DFT (r2SCAN) run on tetragonal yttrium aluminum oxide Y4Al2O in I4/mmm finished: magnetic moment = 0.00 μB/atom